First-principles data

Within MACE-MPA-0 (machine-learned potential), the (11-20) surface of Si2CGe (R3m) (3.4 Å film) is found to have an E_surf of 0.67 J m-2.
Within WC, a (0001) slab of hcp La (P63/mmc) (9.1 Å slab) is found to have an E_surf of 0.86 J m-2.